Simulation summary

compound; case; method; remark; result
(0001)-oriented β-Si₃N₄ with 6.0 NH₂ and 6.0 NH surface species per nm²; "band of the N-H stretch of weakly hydrogen-bonded NH bonded to two Si (one mode per cell) at the reacting site before the step N-MoF5* + N2H4 → N-MoF4(NHNH2)* + HF (earlier: MoF6 binds at N-H and loses F as HF; one surface proton had also moved), 1.5 nm² supercell"; DFT (PBEsol); "not checked against measurements; rough, from few k-points"; sum of the two in-plane components of the infrared intensity per cell 490 km/mol
bare, unpassivated (001) surface of the C54 polymorph of TiSi₂; C atom (bonded to 2 H, O and C) of intact adsorbed EtOH, adsorption density 0.64 nm⁻²; r2SCAN+rVV10; "the thin slab distorts; the surface is metastable, as it has a lower form"; "interatomic distance between bonded C and H atoms 1.09 Å; interatomic distance between bonded C and O atoms 1.45 Å; C–C bond length 1.51 Å; height along the surface normal, measured from the adsorbate-free slab's topmost heavy atom 3.2 Å"
N vacancy close to the Si₃N₄/GaN interface for the two polar orientations of GaN; d = 3.9 Å from interface 1 into GaN, (0001) Ga-face of GaN abutting Si₃N₄, NN: 4 Ga; hybrid DFT (HSE06); one site in one model; "total spin magnetic moment (q = +2) 1 Bohr magnetons; d_min(Ga–Ga) across the vacancy, q = +2 3.43 Å; Hirshfeld spin moment of the Ga atom carrying the most spin, charge state +2 0.16 Bohr magnetons"
amorphous In-Ga-Zn-O (In:Ga:Zn = 2:3:1); "In atom (neighbours O at 2.08, 2.13, 2.16, 2.22 and 2.22 Å; nearest metal Zn at 3.22 Å; 2.46 Å from the defect) at an O vacancy (charge +1; the missing O was bonded to 2 In and 1 Ga; nearest metals Ga at 1.8 Å, In at 2.5 Å, In at 2.5 Å, Zn at 2.9 Å and Ga at 3.0 Å)"; HSE06 on r2SCAN geometries; "not checked against measurements; a learned potential made the glass; it may ionize in a larger cell; this method's Ga and In couplings were 30 to 70% too small in two measured radicals; the isotropic part lacks core polarization; this form is never the stable one in HSE06"; "isotropic hyperfine constant A_iso of ¹¹⁵In 436 MHz; smallest-magnitude principal value of the ¹¹⁵In hyperfine tensor 425 MHz; A_mid(¹¹⁵In) (hyperfine principal value of intermediate magnitude) 426 MHz; largest-magnitude principal value of the ¹¹⁵In hyperfine tensor 458 MHz"